First-principles data

| Crystal | Space group | System | Theory | Remark | Result |
|---|---|---|---|---|---|
| aqueous SiF3-SnH3 + OH⁻ reaction (Si–Sn cleavage, SiGeSn cluster model) | - | associative pathway, 3 additional explicit waters, etchant concentration 1 mol/L | DLPNO-CCSD(T)/CBS//B3LYP-D4 plus ωB97M-V/SMD solvation | this method missed its lab check | Gibbs free energy of association of the separated reactants into the reactant complex at 25 °C 38.2 kJ mol⁻¹; free-energy difference at 25 °C (first intermediate, an adduct, minus separated reactants) -61.9 kJ mol⁻¹; Gibbs free energy change ΔG on going from the separated reactants to the second TS (Si–Sn scission) at 25 °C -46.9 kJ mol⁻¹; relative free energy of the bond-cleaved second intermediate bearing a new group on its center (25 °C, sum of isolated reactants set to zero) -71.1 kJ mol⁻¹; ΔG(TS3, Si–O formation) vs. separated reactants at 25 °C -69.4 kJ mol⁻¹; relative Gibbs energy of IM3 at 25 °C (bond broken, new group bound to the center, separated reactants = 0) -77.5 kJ mol⁻¹ |
| amorphous SiO2 with 4.1 OH per nm² | - | etch step (*O)2SiF2 + CH3F(g) → (*O)SiF3 + *OCH3 (CH3F breaking the Si-O back bond; once the site has reacted with 1 HF), at the Si that starts bonded to F at 1.57, F at 1.58, O at 1.60 and O at 1.61 Å, whose 1.61 Å bond breaks, 1.45 nm² cell | RPBE//r2SCAN+rVV10 | r2SCAN+rVV10 missed its lab check on barriers; one patch of a glass that a learned potential made; one site of one small amorphous model; the surface is metastable, as it has a lower form | activation energy from the adsorbed state 2.57 eV; ETS (relative to separated reactants) 2.63 eV; reverse activation barrier 2.74 eV; overall energy barrier (largest rise from any state to a later one) 2.63 eV |
| a shorted capacitor of tetragonal (P4mm) KNbO3 (001) between TiC(001) electrodes | - | 16 cation planes thick, ending in NbO2 below and KO above, rock-salt TiC strained to fit the film, abrupt single-domain model, polarized toward the top interface | LDA on r2SCAN+rVV10 geometries | not checked against measurements; the electrode is strained by up to 8.1%; sensitive to the k-mesh; carriers spilled into the film in r2SCAN+rVV10, so barriers and fields reflect a pinned band edge, not the interface | electric field across the film thickness (negative when opposing the polarisation) -1.8 MV/cm |
| Mo | Im-3m | interstitial S at the 1/2⟨111⟩ 71° mixed dislocation, Burgers vector 1/2⟨111⟩, line along ⟨111⟩, glide plane (110), one defect per 8.1 Å of line | r2SCAN on PBEsol geometries | this method missed its lab check in other metals | defect–dislocation binding energy, positive for attraction 4.81 eV |
| amorphous InGaZnO4 | - | O atom (bonded to 2 In and 1 Ga; 3.93 Å from the defect) at interstitial H (charge -1; as H on metal; nearest metals Zn at 1.6 Å, Zn at 1.7 Å, In at 3.2 Å, In at 3.2 Å and Ga at 3.3 Å) | r²SCAN | such values missed their lab check; a learned potential made the glass; usually not the lowest form at this charge | C_Q (e²qQ/h) of ¹⁷O 4.36 MHz; EFG asymmetry parameter η 0.22 |
| aqueous-phase reaction between H2O and Si(GeH3)3(OSiH3) forming Si(OH)(GeH3)2(OSiH3) and GeH4 | - | 1 molar in pure water, molecules treated as undissociated, explicit solvent omitted | ωB97M-V/SMD//B3LYP-D4 | checked against only a few measurements | Gibbs free energy of reaction at 25 °C -85.8 kJ mol⁻¹; change in electronic energy on reaction -67.5 kJ mol⁻¹ |
| gaseous AlH3(NH3) | - | name: amminetrihydridoaluminium | B2GP-PLYP-D3(BJ)//ωB97X-D3(BJ) | not checked against measurements | ionisation energy (vertical) 9.99 eV; adiabatic ionisation potential (AIP) 8.85 eV |
| the reaction CH3CHCH3* → CH3CCH3* + H* on Ni/Si-terminated NiSi(111) | - | - | rev-vdW-DF2 | not checked against measurements | reaction energy E_rxn, non-interacting separate adsorbates 0.39 eV |
| F-covered monoclinic ZrO2(-111), 18.0 F atoms/nm² | - | ligand transfer F* + SiCl4 → Cl* + SiFCl3, which hands Cl to a top Zr atom (originally bonded to 5 F and 3 O), cell area 1.33 nm² | r2SCAN+rVV10 | this method missed its lab check on barriers; a higher saddle may lie on the way; the starting site has a lower form; the surface is metastable, as it has a lower form | activation energy from the adsorbed state 0.91 eV; ETS relative to the separated reactants 0.46 eV; backward barrier from the adsorbed product state 0.53 eV |
| isolated neutral Ti–Rb diatomic system | - | ΔE = E_pair − ΣE_atom, lowest electronic state identified | scalar-relativistic CCSD(T) | not checked against measurements | potential energy of interaction with the atoms 0.4 Å apart 2722.6 eV; potential energy of interaction with the atoms 0.45 Å apart 1921.2 eV; potential energy of interaction with the atoms 0.5 Å apart 1402.8 eV; potential energy of interaction with the atoms 0.6 Å apart 814.3 eV; potential energy of interaction with the atoms 0.7 Å apart 503.9 eV; potential energy of interaction with the atoms 0.8 Å apart 319.3 eV |
| H atom loss from gaseous InH(OH)2 to form In(OH)2 | - | - | PBE0-D3(BJ)//ωB97X-D3(BJ) | not checked against measurements | bond strength (BDE, 0 K) 2.75 eV |
| adsorbate-free Co(0001) | - | Cl atom (bonded to 3 Co of the surface) of reacted MoO2Cl2 (split into ClMoO2 (on Co) and Cl (on Co)), adsorption density 1.19 nm⁻² | RPBE ΔSCF on r2SCAN+rVV10 geometries | its lab check passed, but had no case like this; other products may be lower | Cl 2p3/2 BE (vs. EF, one-point calibration to experiment) 198.63 eV |
| substitutional O impurity at a lattice site 4.3 Å beneath the (111) surface of Rh | - | oxygen relaxes away from the ideal site | r2SCAN+rVV10 on rescaled rev-vdW-DF2 geometries | the same calculation in rev-vdW-DF2 missed its lab check on pure metals; the slab may have a lower magnetic state | O-for-Rh substitutional energy with μ(O) = E(H2O, gas) − E(H2, gas) and μ(Rh) = E(solid Rh) per atom 3.73 eV |
| Ba4Zr3O10 | I4/mmm | - | r2SCAN+rVV10 with PBEsol's Born charges and ε∞ | - | static relative permittivity (at 0 K) 39 |
| GaAs(100)-(2×2), ending in As dimers with one H each | - | etch step *AsH + HCl(g) → Cl (on 2 Ga) + *AsH-H (HCl splitting its H-Cl bond), cell area 1.28 nm² | transition-state theory on r2SCAN+rVV10 | not checked against measurements | log10 of the rate per vacant site in s⁻¹ for barrier crossing from the gas phase, 1 Torr and 25 °C -5.7; log10 of the rate per vacant site in s⁻¹ for barrier crossing from the gas phase, 1 Torr and 250 °C -1.9; log10 of the rate per vacant site in s⁻¹ for barrier crossing from the gas phase, 1 Torr and 600 °C 0.2; log10 of the unimolecular rate constant in s⁻¹ at 25 °C, adsorbed state to transition state -1.6; log10 of the unimolecular rate constant in s⁻¹ at 250 °C, adsorbed state to transition state 4.4; log10 of the unimolecular rate constant in s⁻¹ at 600 °C, adsorbed state to transition state 7.5 |
| surface reaction CH3N(ads) → CH2N(ads) + H(ads) on the Mo/N-terminated (001) plane of β-Mo2N | - | - | rev-vdW-DF2 | - | carbon-hydrogen distance in the activated complex (bond being broken) 1.65 angstrom; magnitude of the imaginary vibrational wavenumber at the saddle point, slab kept rigid 800 cm⁻¹; Bader charge on the adsorbate in the transition state (net) -1.03 e; zero-point energy correction to the forward activation energy -0.12 eV |
| elementary step Al(CH3CH(CH2)CH3)3* + TiF4* → Al(CH3CH(CH2)CH3)3F* + TiF3* over Al3Ti(110) with Al termination | - | - | rev-vdW-DF2 | the saddle is only one stage's, and another may be higher; DFT didn't follow the whole path | titanium-fluorine distance in the activated complex (bond being broken) 4.64 angstrom; Al–F distance in the transition state, forming bond 1.79 angstrom; magnitude of the imaginary vibrational wavenumber at the saddle point, slab kept rigid 50 cm⁻¹; Bader charge on the adsorbate in the transition state (net) -2.28 e; zero-point energy correction to the forward activation energy -0.07 eV |
| isolated neutral Ti–I diatomic system | - | lowest unrestricted SCF solution located | scalar-relativistic r2SCAN | - | difference between the numbers of majority- and minority-spin electrons at 0.4 Å 1; difference between the numbers of majority- and minority-spin electrons at 0.45 Å 1; difference between the numbers of majority- and minority-spin electrons at 0.5 Å 1; difference between the numbers of majority- and minority-spin electrons at 0.6 Å 1; difference between the numbers of majority- and minority-spin electrons at 0.7 Å 1; difference between the numbers of majority- and minority-spin electrons at 0.8 Å 1 |
| (Y, Nb) co-doped monoclinic ZrO2 (P21/c) with 6.25% Y and 6.25% Nb on the cation sites | - | epitaxially strained to the (001) plane of the polar phase at 0% biaxial strain, in its own lowest-energy orientation, single Zr28Y2Nb2O64 SQS | r²SCAN | not checked against measurements | calculated band-gap energy (counting any defect levels) 3.6 eV |
| aqueous cleavage of the Si-N bond of Si(NHSiH3)2F-NHSiH3 (a cluster model of silicon nitride) by HO2⁻ (keeping its O-O bond) | - | associative pathway, 3 additional explicit waters, etchant concentration 1 mol/L | r2SCAN-D4/SMD//B3LYP-D4 | this method missed its lab check; the change with temperature is unreliable; ωB97M-V's Si-N barriers are far below those from measured etch rates | log10 of the Eyring rate constant per bond (s⁻¹) at 80 °C and 1 M etchant 7.3 |
| an isolated pair of neutral C and Cs atoms | - | lowest electronic state found, positive if the Cs end is positive | scalar-relativistic r2SCAN | - | dipole moment μ at an interatomic distance of 1.6 Å 5.38 D; dipole moment μ at an interatomic distance of 1.8 Å 5.69 D; dipole moment μ at an interatomic distance of 2 Å 4.62 D; dipole moment μ at an interatomic distance of 2.2 Å 5.78 D |
| gas-phase reaction Al(N(CH3)2)(CH3)2 → AlH(CH3)2 + CH3NCH2 | - | - | r2SCAN+rVV10//PBE0-D3(BJ) | the same calculation in ωB97M-V missed its lab check on main-group barriers; the saddle lies below the separated products | single-step activation enthalpy at 298 K 146.1 kJ mol⁻¹ |
| the gas-phase dissociation SiH(vinyl)⁺ → Si(vinyl) + H⁺ | - | - | ωB97M-V//ωB97X-D3(BJ) | not checked against measurements | ΔE of dissociation at 0 K 8.46 eV |
| bare Cu(111) | - | ordered monolayer of the thiol C12H23F3S (R-SH → RS* + ½ H2, R = 12,12,12-trifluorododecyl) | BEEF-vdW on rev-vdW-DF2 geometries | not checked against measurements; without the metal adatoms that real thiolates bind; a small difference, which magnifies errors | incremental reaction energy per added molecule (3.04 → 3.64 nm⁻², negative if exothermic) -1.0 eV; incremental reaction energy per added molecule (3.64 → 4.55 nm⁻², negative if exothermic) -1.9 eV |